Calculated properties

α-cristobalite SiO2(101) with a single-silanol density of 4.9 nm⁻², band of the O-H stretch of weakly hydrogen-bonded OH bonded to Si (the higher in wavenumber of 2 such; 2 modes per cell) at the reacting site after the step O-H* + HfCl4 → O-HfCl3* + HCl, A_cell = 1.6 nm² / DFT-PBEsol (remark: the product may have lower forms) / mean length of the stretching bonds: 0.978 Å
Si(001)-(2×1) surface terminated with hydrogen except at the reaction site, band of the Ge-H stretch of GeH bonded to three Si (one mode per cell) at the reacting site after the step Cl* + H* → HCl(g) (with one atom from each of two neighbouring top atoms that aren't dimerised (SiH-Cl and GeH-H); each site atom also has an outer H), A_cell = 2.4 nm² / rev-vdW-DF2 (remark: the product may have lower forms) / mean length of the stretching bonds: 1.553 Å